Calculated properties

Calculations on a Hf atom (in C8H20HfN2; bonded to 2 N, and to 4 O of the surface) of the adsorbed product of the step O-H* + O-Hf(NEt2)3* → (O)2Hf(NEt2)2* + HNEt2 (earlier: Hf(NEt2)4 binds at O-H and loses NEt2 as HNEt2) on monoclinic HfO2(-111) hydroxylated to 2.3 bridged and 2.3 terminal OH groups/nm² (coverage = 0.76/nm2) with r2SCAN on r2SCAN+rVV10 geometries (remark: the product may have lower forms) yield a Bader charge on Hf in the ground state of 2.45 e, a Bader charge of Hf with the core hole (hole charge included) of 2.52 e and an adsorbate Bader electron gain in the core-hole state (overstates charge transfer) of 0.49.